Relaxed structures from a DFT study of an O vacancy near the interface of amorphous HfO2 on amorphous Al2O3

They can include metastable forms and reference structures, such as a clean host or a free molecule. Learned potentials proposed many of the starting structures, and made any amorphous part.

A periodic cell (Al52Hf40O157), relaxed in r2SCAN:
249
Lattice="11 0 0 0 11 0 0 0 23.3476" pbc="T T T"
O 6.643 2.704 0.019
Al 3.346 7.162 0.002
O 0.788 4.529 0.132
Al 7.856 5.739 0.063
Hf 0.105 6.563 0.245
Hf 4.697 2.28 0.433
Hf 1.223 9.514 0.353
O 2.442 0.182 0.54
O 9.705 3.09 0.504
O 3.776 5.452 0.512
O 7.196 7.261 0.7
Hf 8.213 1.845 0.845
Hf 4.552 9.973 0.978
O 10.117 8.264 1.142
Hf 8.123 8.957 1.102
O 1.788 7.609 1.163
O 4.469 7.822 1.306
O 8.64 10.989 1.512
O 7.553 4.952 1.645
O 1.006 1.944 1.68
Hf 5.412 5.794 1.804
O 6.355 9.83 1.798
O 4.432 1.156 2.026
O 5.088 3.754 1.952
O 10.255 5.685 2.023
Hf 0.096 3.787 2.142
O 0.918 9.854 2.367
O 7.11 1.768 2.663
O 3.47 9.927 2.652
Hf 2.361 0.714 2.756
O 1.677 4.393 3.036
Hf 2.946 7.978 3.057
Hf 10.713 8.287 3.145
O 8.469 9.018 3.176
O 3.945 6.262 3.302
Hf 8.453 5.255 3.4
Hf 7.397 10.881 3.378
O 9.566 3.474 3.531
O 6.602 6.449 3.497
Hf 5.289 2.623 3.657
O 1.24 7.141 3.692
O 3.479 1.82 4.139
O 9.451 6.958 4.195
O 1.258 0.85 4.44
O 7.089 3.956 4.356
O 8.966 0.526 4.507
O 4.503 4.214 4.606
Hf 2.605 5.17 4.591
Hf 7.467 7.926 4.727
O 6.359 9.737 4.727
Hf 8.389 2.483 5.039
O 3.231 8.501 4.952
O 10.807 9.128 4.969
O 6.44 1.545 5.159
Hf 10.774 0.081 5.478
O 1.897 3.522 5.562
Hf 5.714 5.548 5.607
O 7.758 6.028 5.72
O 5.771 7.577 5.88
O 1.325 6.055 6.05
Hf 4.639 9.27 6.026
O 4.16 0.247 6.079
Hf 2.618 1.63 6.09
O 10.05 5.082 6.116
Hf 10.522 7.184 6.1
O 10.281 2.068 6.169
O 8.589 8.597 6.215
O 3.814 5.848 6.466
O 1.41 0.014 6.833
O 8.098 3.162 6.893
O 4.314 2.802 6.979
Hf 0.63 4.134 7.004
Hf 5.64 1.231 7.17
O 0.91 8.2 7.329
O 9.895 10.608 7.404
O 7.721 0.813 7.497
O 6.271 5 7.493
Hf 8.412 5.096 7.473
Hf 7.911 9.826 7.57
Hf 2.556 6.941 7.655
O 5.87 10.115 7.683
O 1.577 2.43 7.824
O 3.685 8.694 7.842
O 9.573 6.917 7.859
Hf 9.418 1.789 8.064
O 10.05 3.806 8.406
O 1.47 5.344 8.409
Hf 0.636 9.93 8.361
Hf 4.847 4.041 8.576
O 3.84 0.793 8.663
O 5.977 2.369 8.895
O 4.079 5.908 9.27
O 10.973 0.815 9.361
O 8.361 9.237 9.366
Hf 4.25 9.936 9.421
O 8.347 5.475 9.526
Hf 2.181 1.666 9.603
O 3.162 3.52 9.669
O 2.103 10.337 9.752
O 2.218 7.315 9.949
Hf 9.404 7.326 9.861
O 10.965 8.678 9.918
O 8.832 2.174 9.971
O 5.754 8.461 10.009
Hf 2.152 5.226 10.294
O 5.824 10.954 10.411
O 0.764 3.758 10.528
Hf 9.552 4.042 10.498
O 5.58 4.002 10.747
Hf 5.558 1.909 10.843
Hf 4.489 7.142 10.848
O 10.512 6.037 10.989
Hf 7.208 9.604 11.057
O 3.681 1.506 11.236
Hf 10.153 0.833 11.274
O 3.61 8.962 11.264
Hf 1.49 8.889 11.353
O 8.348 7.871 11.491
O 1.25 1.423 11.579
O 8.21 0.269 11.752
O 8.205 4.424 12.015
Al 6.477 4.767 12.007
O 3.189 5.953 12.018
O 6.104 6.509 12.005
O 10.127 2.685 12.096
O 10.94 10.112 12.104
Al 0.838 3.145 12.196
Al 2.712 1.19 12.714
O 6.426 2.07 12.67
Al 10.719 6.257 12.754
O 1.088 7.444 12.82
Al 7.45 7.33 12.96
O 6.796 9.1 13
O 0.605 4.745 13.052
O 2.083 10.451 13.234
Al 8.071 1.325 13.305
O 2.204 2.888 13.345
O 9.036 6.31 13.536
O 4.228 0.614 13.62
Al 2.714 6.621 13.635
O 9.765 0.731 13.679
O 6.515 4.592 13.798
Al 8.306 4.538 13.933
Al 0.284 10.679 13.867
O 3.494 8.193 14.112
Al 5.584 1.549 14.17
O 8.565 2.809 14.274
Al 3.534 10.022 14.282
O 6.973 0.474 14.522
O 4.3 5.875 14.512
Al 1.45 4.071 14.626
O 6.737 7.308 14.722
Al 6.789 9.71 14.673
O 0.806 1.211 14.887
Al 10.155 2.117 14.895
O 1.803 5.846 15.016
Al 5.36 4.609 15.11
Al 4.908 7.509 15.075
O 10.753 9.668 15.214
O 10.757 3.818 15.304
O 5.17 2.8 15.373
O 5.143 9.498 15.36
O 8.164 9.188 15.661
O 8.312 5.221 15.775
O 3.058 10.873 15.774
Al 8.178 7.293 15.875
Al 2.141 1.384 16.028
O 2.317 3.228 15.968
O 9.943 7.088 16.155
O 9.583 1.256 16.328
Al 10.087 5.115 16.413
Al 9.247 10.461 16.375
Al 10.971 8.494 16.496
Al 1.893 6.231 16.732
O 4.682 7.157 16.799
Al 4.337 10.388 17.006
O 1.575 7.945 17.104
Al 5.405 2.498 17.181
O 5.21 0.83 17.443
O 7.133 2.912 17.37
Al 7.571 4.692 17.383
O 0.475 5.52 17.4
O 7.448 7.122 17.534
O 7.951 0.046 17.604
Al 8.448 1.744 17.561
O 10.299 9.737 17.646
O 2.486 1.599 17.728
O 2.994 5.286 17.673
Al 2.519 3.438 17.764
O 9.411 4.239 17.848
Al 4.744 5.42 17.758
Al 5.814 7.747 18.001
O 5.514 9.434 18.058
O 2.946 10.092 18.172
O 4.359 3.431 18.35
Al 2.131 8.663 18.658
Al 6.866 10.332 18.741
O 1.162 3.603 18.947
Al 0.146 5.104 19.116
O 7.652 5.143 19.142
O 5.314 6.499 19.146
Al 2.737 0.547 19.229
O 9.057 2.05 19.159
Al 10.725 10.431 19.235
Al 8.082 6.923 19.331
O 9.805 6.86 19.536
O 7.583 8.844 19.481
O 0.905 0.675 19.567
Al 8.801 3.823 19.614
O 0.701 9.02 19.643
O 1.192 6.311 19.931
O 3.109 7.957 19.912
O 6.731 0.455 20.146
O 2.856 2.067 20.209
Al 1.101 2.352 20.198
Al 4.112 3.306 20.323
O 9.473 10.785 20.4
O 10.269 4.276 20.528
O 5.514 4.373 20.483
Al 0.077 7.597 20.469
O 3.8 10.671 20.527
Al 8.284 1.299 20.6
Al 2.771 6.337 20.758
O 7.946 3.07 21.012
Al 5.764 6.035 20.987
O 7.284 6.983 21.011
O 3.026 4.564 21.074
Al 4.001 8.921 21.138
Al 7.248 8.721 21.227
Al 5.284 0.359 21.278
O 5.095 2.224 21.453
O 5.677 9.394 21.554
Al 6.439 3.515 21.748
O 4.364 6.978 21.695
O 0.517 2.447 21.887
Al 9.579 10.612 22.146
O 0.118 8.128 22.167
Al 10.388 3.889 22.342
O 8.501 0.978 22.361
O 1.974 6.368 22.398
O 8.419 9.29 22.431
O 6.436 5.146 22.57
O 9.491 5.566 22.728
O 3.141 8.977 22.773
Al 2.542 4.574 22.858
O 0.113 10.975 22.89
O 5.183 0.387 23.056
O 2.836 2.812 23.216
Al 1.364 1.572 23.284

A periodic cell (Al52Hf40O157, charge +2), relaxed in r2SCAN:
249
Lattice="11 0 0 0 11 0 0 0 23.3476" pbc="T T T"
O 6.659 2.814 0.013
Al 7.794 5.73 0.07
Al 3.303 7.256 0.08
O 0.743 4.557 0.153
Hf 0.005 6.607 0.277
O 2.288 0.254 0.448
Hf 1.151 9.533 0.357
Hf 4.791 2.257 0.492
O 9.71 3.035 0.467
O 3.726 5.566 0.603
O 7.074 7.258 0.642
Hf 8.178 1.822 0.801
Hf 8.012 8.958 1.106
Hf 4.504 10.012 1.065
O 1.671 7.695 1.247
O 9.964 8.219 1.169
O 4.401 7.878 1.409
O 8.57 10.97 1.45
O 1.002 2.037 1.626
O 7.461 4.982 1.648
Hf 5.344 5.842 1.905
O 6.284 9.817 1.895
O 4.341 1.079 2.008
O 5.029 3.758 1.975
O 10.149 5.649 2.008
Hf 0.053 3.825 2.162
O 0.717 10.006 2.299
O 6.986 1.741 2.545
Hf 2.299 0.771 2.729
O 3.266 9.933 2.652
O 1.635 4.464 3.042
Hf 2.853 7.985 3.147
Hf 10.602 8.449 3.15
O 8.422 9.068 3.191
Hf 8.429 5.281 3.399
O 3.883 6.278 3.365
Hf 7.353 10.918 3.426
O 9.542 3.487 3.538
O 6.574 6.465 3.528
Hf 5.301 2.632 3.679
O 1.09 7.28 3.774
O 3.474 1.848 4.112
O 9.419 6.999 4.165
O 1.252 0.875 4.426
O 7.079 3.936 4.358
O 8.991 0.575 4.454
O 4.541 4.236 4.609
Hf 2.644 5.078 4.617
Hf 7.479 7.938 4.756
O 6.355 9.734 4.769
O 3.233 8.463 5.023
O 10.742 9.188 5.013
O 6.491 1.494 5.085
Hf 8.423 2.504 5.063
Hf 10.777 0.128 5.493
O 1.879 3.468 5.536
Hf 5.778 5.534 5.636
O 7.808 5.995 5.683
O 5.772 7.54 5.902
Hf 10.651 7.173 6.035
O 4.178 0.225 6.063
Hf 2.643 1.605 6.072
O 10.141 5.088 6.088
O 1.453 6.037 6.053
Hf 4.665 9.257 6.059
O 10.314 2.081 6.183
O 8.571 8.588 6.252
O 3.908 5.637 6.67
O 1.438 0.01 6.81
O 4.337 2.766 6.872
O 8.153 3.181 6.903
Hf 0.683 4.117 7.022
Hf 5.664 1.214 7.154
O 0.991 8.193 7.306
O 7.748 0.822 7.448
O 9.925 10.626 7.435
O 6.383 5.022 7.518
Hf 8.5 5.118 7.468
Hf 7.944 9.83 7.591
Hf 2.626 6.926 7.704
O 5.898 10.11 7.689
O 1.656 2.424 7.824
O 9.677 6.909 7.822
O 3.739 8.679 7.878
Hf 9.439 1.781 8.072
Hf 0.693 9.922 8.345
O 10.12 3.789 8.403
Hf 4.815 4.107 8.414
O 1.489 5.346 8.43
O 3.934 0.815 8.699
O 5.997 2.438 8.776
O 4.113 5.921 9.297
O 0.055 0.83 9.362
O 8.413 9.188 9.362
Hf 4.322 9.936 9.44
O 8.44 5.464 9.529
Hf 2.229 1.667 9.621
O 3.254 3.509 9.648
O 2.159 10.338 9.743
Hf 9.485 7.306 9.837
O 0.027 8.673 9.895
O 8.89 2.158 9.98
O 2.261 7.31 9.957
O 5.795 8.454 10.021
Hf 2.223 5.205 10.293
O 5.934 10.964 10.375
Hf 9.674 4.012 10.482
O 0.879 3.702 10.56
Hf 5.562 1.937 10.7
O 5.655 4.006 10.685
Hf 4.529 7.147 10.874
O 10.61 5.997 10.98
Hf 7.28 9.577 11.051
O 3.721 1.505 11.246
Hf 10.244 0.806 11.27
Hf 1.537 8.871 11.34
O 3.656 8.968 11.268
O 8.44 7.84 11.488
O 1.313 1.391 11.631
O 8.329 0.196 11.745
Al 6.644 4.794 11.82
O 8.342 4.423 11.985
O 3.203 5.928 12.016
O 6.181 6.495 11.97
O 10.218 2.668 12.101
O 10.994 10.073 12.092
Al 0.933 3.126 12.251
O 6.501 1.951 12.54
Al 2.766 1.119 12.715
Al 10.739 6.222 12.746
O 1.092 7.415 12.843
Al 7.514 7.305 12.943
O 6.839 9.037 12.984
O 0.676 4.734 13.13
O 2.108 10.377 13.248
Al 8.163 1.261 13.266
O 2.337 2.885 13.386
O 4.284 0.43 13.52
O 9.065 6.279 13.548
O 6.548 4.469 13.617
Al 2.624 6.579 13.612
O 9.851 0.685 13.685
Al 8.345 4.481 13.884
Al 0.342 10.614 13.869
Al 5.66 1.336 13.957
O 3.527 8.094 14.025
O 8.642 2.762 14.239
Al 3.569 9.915 14.254
Al 5.08 4.239 14.43
O 4.307 5.725 14.407
O 7.046 0.377 14.472
Al 1.512 4.075 14.721
O 6.717 7.211 14.708
Al 6.815 9.607 14.663
O 0.894 1.189 14.889
Al 10.23 2.069 14.898
Al 4.89 7.375 14.99
O 5.16 2.615 15.132
O 1.936 5.821 15.138
O 10.829 9.567 15.216
O 5.159 9.389 15.328
O 10.809 3.789 15.391
O 8.218 9.063 15.599
O 8.307 5.18 15.716
O 3.126 10.834 15.748
Al 8.158 7.201 15.871
Al 2.22 1.359 16.045
O 2.418 3.21 16.016
O 9.949 7.016 16.224
O 9.696 1.121 16.302
Al 9.333 10.316 16.31
Al 10.306 5.207 16.439
Al 0.072 8.38 16.514
O 4.308 7.073 16.653
Al 5.566 2.195 16.89
O 7.276 2.724 16.859
Al 2.378 6.195 16.902
Al 4.303 10.221 16.985
Al 7.823 4.391 17.196
O 1.651 7.88 17.186
O 5.423 0.555 17.389
Al 8.463 1.548 17.428
O 0.742 5.498 17.412
O 7.281 7.108 17.512
O 7.974 10.892 17.506
O 10.341 9.636 17.636
O 2.675 1.555 17.741
Al 2.693 3.385 17.825
O 4.696 3.277 17.894
O 9.468 4.485 17.943
Al 5.501 7.495 17.861
O 5.405 9.208 18.044
O 3.233 5.134 18.118
O 2.92 10.073 18.193
Al 6.663 10.381 18.557
O 7.068 4.596 18.749
Al 2.064 8.676 18.714
Al 5.061 4.749 18.787
O 1.143 3.484 18.883
O 8.9 2.094 19.011
Al 0.214 4.997 19.07
Al 2.74 0.531 19.248
O 5.277 6.469 19.241
Al 7.992 7.363 19.182
Al 10.689 10.409 19.212
O 0.891 0.657 19.506
O 9.622 7 19.497
O 7.583 9.073 19.472
Al 8.68 3.832 19.556
O 0.643 9.024 19.716
O 6.62 0.481 20.038
O 1.006 6.303 20.017
O 3.023 7.953 19.97
O 2.804 2.086 20.223
Al 1.028 2.308 20.171
O 9.45 10.88 20.362
Al 8.174 1.298 20.488
O 10.183 4.233 20.481
Al 10.909 7.612 20.485
O 5.115 4.362 20.551
O 3.745 10.689 20.564
Al 2.597 6.386 20.813
O 7.206 7.055 20.829
O 7.831 3.079 20.912
Al 5.68 6.143 21.059
Al 3.712 3.205 21.152
O 2.71 4.65 21.179
Al 7.18 8.785 21.177
Al 3.928 8.934 21.177
Al 5.281 0.313 21.294
O 5.123 2.169 21.537
O 5.612 9.404 21.519
Al 6.377 3.505 21.704
O 4.289 7.02 21.767
O 0.497 2.444 21.882
Al 9.43 10.629 22.104
O 10.991 8.159 22.193
O 8.348 0.999 22.28
Al 10.362 3.918 22.325
O 6.475 5.162 22.388
O 8.318 9.3 22.42
O 1.902 6.504 22.501
O 9.434 5.558 22.721
O 3.108 9.03 22.835
O 10.924 10.977 22.921
O 3.162 3.045 22.977
Al 2.47 4.732 22.987
O 5.237 0.342 23.097
Al 0.988 1.424 23.294

A periodic cell (Al52Hf40O157, charge +2), relaxed in r2SCAN:
249
Lattice="11 0 0 0 11 0 0 0 23.3476" pbc="T T T"
Al 7.759 5.706 0.046
Al 3.291 7.249 0.102
O 0.756 4.549 0.174
Hf 10.98 6.596 0.281
Hf 1.165 9.517 0.357
O 2.304 0.235 0.459
Hf 4.834 2.249 0.487
O 9.738 3.007 0.499
O 3.715 5.572 0.635
O 6.998 7.21 0.676
Hf 8.21 1.779 0.794
Hf 7.965 8.926 1.107
Hf 4.491 10.013 1.072
O 9.91 8.177 1.177
O 1.64 7.688 1.278
O 4.381 7.889 1.426
O 8.56 10.921 1.442
O 1.023 2.029 1.633
O 7.48 4.976 1.651
Hf 5.367 5.86 1.9
O 6.262 9.805 1.926
O 4.355 1.078 2.001
O 5.065 3.756 1.952
O 10.167 5.636 2.023
Hf 0.068 3.816 2.178
O 0.7 10.008 2.287
O 6.997 1.727 2.528
Hf 2.32 0.782 2.735
O 3.259 9.937 2.672
O 1.658 4.474 3.037
Hf 10.593 8.466 3.136
Hf 2.85 7.998 3.19
O 8.411 9.066 3.198
Hf 8.446 5.287 3.393
O 3.895 6.301 3.387
Hf 7.348 10.913 3.439
O 6.58 6.47 3.541
O 9.557 3.492 3.554
Hf 5.318 2.634 3.664
O 1.08 7.31 3.826
O 3.491 1.855 4.106
O 9.426 7.01 4.164
O 7.09 3.943 4.349
O 8.999 0.59 4.442
O 1.269 0.877 4.426
O 4.559 4.244 4.583
Hf 2.666 5.071 4.613
Hf 7.5 7.952 4.78
O 6.387 9.754 4.83
O 10.724 9.208 5.006
O 6.498 1.506 5.07
Hf 8.423 2.513 5.06
O 3.252 8.467 5.068
Hf 10.779 0.147 5.479
O 1.884 3.458 5.514
Hf 5.799 5.553 5.593
O 7.827 6 5.675
O 5.785 7.548 5.917
Hf 10.689 7.173 6.004
O 4.186 0.223 6.059
Hf 2.659 1.603 6.073
O 10.162 5.109 6.074
O 1.482 6.028 6.063
Hf 4.675 9.261 6.129
O 10.336 2.103 6.179
O 8.572 8.59 6.288
O 3.946 5.623 6.676
O 1.433 0.023 6.814
O 4.334 2.787 6.822
O 8.177 3.208 6.897
Hf 0.702 4.114 6.999
Hf 5.656 1.241 7.162
O 1.017 8.193 7.289
O 7.748 0.862 7.419
O 9.917 10.659 7.417
O 6.408 5.034 7.49
Hf 8.528 5.144 7.46
Hf 7.936 9.872 7.591
Hf 2.645 6.943 7.722
O 5.899 10.161 7.744
O 1.691 2.446 7.827
O 9.709 6.926 7.82
O 3.766 8.69 7.955
Hf 9.439 1.806 8.055
Hf 4.816 4.175 8.32
Hf 0.665 9.909 8.315
O 10.14 3.818 8.39
O 1.626 5.249 8.409
O 3.916 0.868 8.661
O 5.959 2.488 8.749
O 4.109 5.927 9.278
O 0.041 0.838 9.366
O 8.408 9.314 9.393
O 8.45 5.489 9.525
Hf 4.304 10.065 9.539
Hf 2.119 1.614 9.627
O 2.11 10.338 9.702
O 3.447 3.365 9.82
Hf 9.469 7.333 9.835
O 2.203 7.271 9.92
O 0.009 8.672 9.869
O 8.947 2.176 9.976
O 5.799 8.599 10.078
Hf 2.266 5.185 10.298
O 5.888 0.16 10.485
O 0.971 3.617 10.515
Hf 9.704 4.03 10.468
Hf 5.181 2.15 10.617
O 5.76 4.141 10.577
Hf 4.557 7.184 10.831
O 10.636 5.996 10.947
Hf 7.245 9.718 11.064
O 3.537 1.121 11.154
Hf 10.201 0.853 11.284
Hf 1.496 8.866 11.324
O 3.602 8.95 11.253
O 8.447 7.925 11.469
O 1.223 1.335 11.696
O 8.214 0.414 11.83
Al 6.72 4.864 11.778
O 3.256 5.964 11.939
O 6.208 6.563 11.918
O 8.404 4.443 11.967
O 10.246 2.731 12.116
O 10.921 10.064 12.069
Al 0.975 3.102 12.24
Al 2.706 0.977 12.719
O 5.43 2.54 12.731
Al 10.781 6.221 12.717
O 1.124 7.415 12.819
Al 7.534 7.357 12.905
O 0.83 4.773 13.044
O 6.866 9.086 12.981
O 2.057 10.224 13.268
Al 8.264 1.196 13.43
O 2.36 2.814 13.369
O 4.197 0.298 13.517
O 9.121 6.313 13.527
Al 2.634 6.508 13.547
O 6.659 4.63 13.608
O 9.903 0.682 13.701
Al 8.392 4.506 13.895
Al 0.332 10.561 13.868
Al 5.449 1.322 14.022
Al 5.141 3.904 13.999
O 3.657 7.94 14.033
O 8.619 2.752 14.228
O 4.278 5.395 14.233
O 6.943 0.442 14.34
Al 3.57 9.795 14.311
Al 1.596 4.062 14.682
O 6.731 7.2 14.656
Al 6.741 9.628 14.66
O 0.897 1.158 14.902
Al 10.28 2.088 14.904
Al 4.931 6.939 14.872
O 1.961 5.825 15.107
O 10.765 9.57 15.217
O 5.191 2.583 15.257
O 10.848 3.808 15.268
O 5.134 9.554 15.351
O 8.146 9.105 15.628
O 8.432 5.156 15.724
Al 8.195 7.2 15.806
O 3.054 10.786 15.768
O 2.382 3.187 16.025
Al 2.213 1.329 16.058
O 9.964 7.048 16.203
O 9.607 1.178 16.27
Al 10.301 5.188 16.373
Al 9.293 10.348 16.353
Al 0.064 8.41 16.52
O 4.406 6.883 16.568
Al 2.32 6.217 16.851
Al 5.558 2.303 16.996
Al 4.337 10.28 16.966
O 7.247 2.955 17.17
O 1.674 7.913 17.156
O 0.725 5.521 17.349
O 5.405 0.634 17.45
Al 7.852 4.701 17.364
O 7.286 6.836 17.393
Al 8.449 1.653 17.481
O 10.348 9.676 17.633
O 7.972 10.959 17.552
O 2.648 1.547 17.755
Al 2.618 3.368 17.815
Al 5.57 7.458 17.752
O 9.587 4.426 17.92
O 5.441 9.175 17.931
O 4.61 3.376 17.963
O 3.061 5.202 18.164
O 2.967 10.076 18.223
Al 6.719 10.263 18.572
Al 2.091 8.681 18.708
Al 4.673 4.883 18.828
O 1.115 3.488 18.865
Al 0.192 5.024 19.015
O 9.045 2.038 19.066
O 7.548 5.009 19.106
O 5.333 6.479 19.196
Al 10.699 10.398 19.222
Al 2.737 0.534 19.27
Al 7.897 6.912 19.294
O 7.511 8.8 19.381
O 0.88 0.655 19.541
O 9.606 6.918 19.529
Al 8.812 3.789 19.622
O 0.648 8.997 19.69
O 0.997 6.299 20.007
O 3.028 7.933 19.971
O 6.679 0.358 20.064
O 2.777 2.098 20.229
Al 0.994 2.33 20.18
O 9.427 10.744 20.368
Al 8.219 1.224 20.491
O 10.281 4.174 20.539
O 5.095 4.371 20.505
Al 10.882 7.6 20.468
O 3.738 10.685 20.594
Al 2.553 6.394 20.842
O 7.824 2.992 20.863
O 7.193 6.978 21.009
Al 5.66 6.091 21.108
Al 7.186 8.727 21.123
Al 3.708 3.187 21.163
O 2.716 4.654 21.188
Al 3.929 8.917 21.178
Al 5.301 0.269 21.289
O 5.131 2.144 21.497
O 5.617 9.362 21.492
Al 6.391 3.452 21.662
O 4.266 6.99 21.774
O 0.529 2.417 21.92
Al 9.443 10.539 22.118
O 10.969 8.158 22.188
O 8.423 0.961 22.279
Al 10.403 3.887 22.368
O 6.41 5.07 22.429
O 8.275 9.254 22.425
O 1.883 6.502 22.524
O 9.421 5.522 22.739
O 3.106 9.012 22.839
O 10.933 10.942 22.926
O 3.21 3.054 22.981
Al 2.484 4.726 23.007
O 5.255 0.317 23.091
Al 0.989 1.389 23.311
O 6.704 2.748 23.321

A periodic cell (Al52Hf40O157, charge +2), relaxed in r2SCAN:
249
Lattice="11 0 0 0 11 0 0 0 23.3476" pbc="T T T"
Al 7.72 5.711 0.016
Al 3.477 7.223 0.025
O 0.74 4.555 0.147
Hf 10.95 6.584 0.268
O 2.306 0.227 0.426
Hf 1.15 9.527 0.352
Hf 4.822 2.231 0.52
O 9.721 2.998 0.5
O 3.799 5.552 0.607
O 6.888 7.194 0.63
Hf 8.182 1.77 0.786
Hf 7.901 8.899 1.12
Hf 4.455 10.026 1.108
O 9.74 8.036 1.152
O 8.503 10.9 1.39
O 1.315 7.742 1.467
O 4.318 7.886 1.465
O 1.005 2.001 1.603
O 7.486 4.985 1.635
Hf 5.408 5.812 1.914
O 4.321 1.02 1.998
O 5.073 3.721 1.994
O 10.194 5.601 2.026
O 6.211 9.779 1.969
Hf 0.036 3.766 2.143
O 0.559 10.079 2.208
O 6.969 1.717 2.501
Hf 2.307 0.795 2.73
O 3.144 9.901 2.675
O 1.684 4.361 2.963
Hf 10.694 8.34 2.996
Hf 2.881 7.943 3.24
O 8.452 9.069 3.153
Hf 8.479 5.276 3.39
O 3.905 6.239 3.357
Hf 7.393 10.915 3.421
O 9.564 3.464 3.534
O 6.611 6.483 3.523
Hf 5.361 2.642 3.739
O 1.158 7.174 3.926
O 3.5 1.892 4.09
O 9.491 7.002 4.096
O 7.112 3.923 4.349
O 9.069 0.548 4.39
O 1.333 0.84 4.444
Hf 2.63 4.992 4.525
O 4.57 4.275 4.624
Hf 7.609 7.965 4.739
O 6.469 9.74 4.794
O 10.843 9.131 4.883
O 6.583 1.468 5.048
Hf 8.494 2.461 5.061
O 3.356 8.342 5.106
Hf 10.835 0.047 5.443
Hf 5.886 5.58 5.542
O 1.936 3.445 5.584
O 7.945 5.976 5.557
Hf 10.847 7.168 5.932
O 5.923 7.559 5.93
O 4.292 0.225 5.987
Hf 2.72 1.563 6.086
O 10.391 1.999 6.114
O 10.331 5.081 6.053
O 1.624 5.976 6.085
Hf 4.787 9.285 6.08
O 8.688 8.571 6.249
O 4.473 2.729 6.751
O 1.512 10.968 6.798
O 8.322 3.19 6.875
O 4.177 5.655 6.858
Hf 0.854 4.15 7.149
Hf 5.755 1.184 7.219
O 6.578 4.953 7.34
Hf 8.662 5.168 7.334
O 1.103 8.206 7.253
O 7.866 0.812 7.352
O 10.031 10.585 7.402
Hf 2.783 7.005 7.566
Hf 8.05 9.822 7.578
O 6.021 10.113 7.678
O 1.765 2.412 7.846
O 9.889 6.903 7.779
O 3.795 8.827 7.844
Hf 9.579 1.746 7.999
Hf 4.983 4.107 8.166
Hf 0.793 9.916 8.347
O 10.18 3.808 8.472
O 1.939 5.213 8.466
O 4.001 0.807 8.56
O 6.128 2.502 8.784
O 0.104 0.825 9.342
O 8.352 5.647 9.329
O 8.53 9.224 9.377
O 3.133 6.99 9.545
Hf 4.322 10.065 9.502
O 3.796 3.241 9.608
Hf 2.273 1.679 9.69
O 2.176 10.432 9.737
Hf 9.542 7.285 9.805
O 8.887 1.998 9.865
O 0.294 8.472 9.935
O 5.029 5.382 10.026
O 5.807 8.62 10.041
Hf 9.128 3.993 10.343
Hf 2.884 4.975 10.301
O 5.953 0.112 10.408
O 1.525 3.555 10.566
Hf 5.528 2.106 10.77
O 7.228 3.774 10.925
Hf 4.585 7.335 10.936
O 10.332 5.771 10.955
Hf 7.334 9.656 11.054
Hf 10.198 0.965 11.225
O 3.683 1.276 11.227
O 3.527 9.045 11.289
O 8.488 7.865 11.481
Al 6.078 4.873 11.616
Hf 1.429 9.013 11.556
O 1.206 1.389 11.712
O 8.35 0.24 11.769
O 10.19 2.989 11.818
O 3.094 6.159 11.953
O 6.163 6.603 11.986
O 4.712 3.786 12.119
O 10.884 10.146 12.092
Al 0.95 3.215 12.178
O 6.451 1.818 12.603
Al 10.7 6.109 12.645
Al 2.726 1.143 12.741
O 0.941 7.428 12.811
Al 7.522 7.275 12.904
O 6.886 9.06 12.973
O 0.775 4.776 13.105
Al 8.08 1.292 13.272
O 2.004 10.391 13.296
O 2.225 2.824 13.448
O 9.001 6.038 13.378
O 9.889 0.946 13.548
O 6.653 4.658 13.463
O 4.179 0.466 13.644
Al 2.562 6.569 13.603
Al 5.007 4.187 13.852
Al 0.246 10.751 13.886
Al 5.609 1.321 14.054
Al 8.215 4.561 14.146
O 3.436 8.096 14.055
O 8.583 2.856 14.182
O 4.268 5.707 14.277
Al 3.488 9.914 14.318
O 7.056 0.367 14.527
Al 1.501 4.072 14.708
O 6.72 7.257 14.704
Al 6.755 9.597 14.664
Al 10.162 2.172 14.916
Al 4.838 7.289 14.946
O 0.76 1.194 15.036
O 5.2 2.788 15.007
O 1.897 5.84 15.149
O 10.632 9.672 15.161
O 5.091 9.417 15.303
O 10.768 3.866 15.353
O 8.086 9.108 15.746
O 8.326 5.252 15.818
O 2.963 10.768 15.807
Al 8.105 7.277 15.922
O 2.329 3.21 16.042
Al 2.15 1.347 16.092
O 9.428 1.232 16.226
O 9.908 7.104 16.159
Al 9.194 10.42 16.346
Al 10.262 5.258 16.424
Al 10.998 8.502 16.457
O 4.303 7.054 16.649
Al 5.458 2.47 16.775
Al 2.256 6.289 16.872
O 5.286 0.796 17.049
Al 4.318 10.341 16.951
O 7.159 3.038 17.124
O 1.597 7.998 17.136
Al 7.782 4.734 17.431
O 0.653 5.629 17.42
Al 8.292 1.684 17.462
O 7.223 6.889 17.492
O 10.304 9.757 17.6
O 7.907 10.978 17.615
O 2.584 1.583 17.787
Al 2.553 3.41 17.814
Al 5.506 7.539 17.826
O 4.552 3.463 17.863
O 9.522 4.475 17.95
O 5.47 9.286 17.966
O 2.989 5.259 18.185
O 2.985 10.112 18.263
Al 2.051 8.731 18.695
Al 6.822 10.177 18.694
Al 4.599 4.915 18.814
O 1.063 3.547 18.873
O 8.954 2.063 19.029
Al 0.127 5.088 19.066
O 7.499 5.019 19.17
O 5.274 6.5 19.227
Al 10.655 10.441 19.202
Al 2.692 0.576 19.292
Al 7.895 6.89 19.344
O 9.612 6.869 19.54
O 7.557 8.759 19.468
O 0.836 0.689 19.557
Al 8.779 3.789 19.633
O 0.589 9.023 19.663
O 2.957 7.973 19.995
O 6.636 0.373 20.06
O 0.957 6.304 20.118
O 2.734 2.147 20.238
Al 0.947 2.377 20.177
O 9.382 10.762 20.356
Al 8.187 1.236 20.482
O 10.248 4.152 20.549
O 5.049 4.35 20.471
Al 10.856 7.634 20.48
O 3.682 10.731 20.639
O 7.798 2.99 20.877
Al 2.525 6.426 20.897
O 7.18 6.942 21.047
Al 5.646 6.049 21.076
Al 3.671 3.207 21.192
O 2.701 4.691 21.25
Al 7.149 8.68 21.196
Al 3.878 8.971 21.168
Al 5.271 0.281 21.304
O 5.582 9.365 21.44
O 5.087 2.142 21.517
Al 6.358 3.428 21.665
O 4.282 6.992 21.736
O 0.505 2.421 21.922
Al 9.409 10.542 22.115
O 10.958 8.174 22.197
O 8.395 0.964 22.266
Al 10.377 3.88 22.371
O 6.37 5.041 22.413
O 8.251 9.251 22.436
O 1.935 6.567 22.643
O 9.383 5.502 22.731
O 3.12 8.985 22.867
O 10.928 10.932 22.878
O 3.197 3.056 23.018
O 5.259 0.293 23.104
Al 2.485 4.735 23.06
Al 0.985 1.371 23.282
O 6.676 2.739 23.322
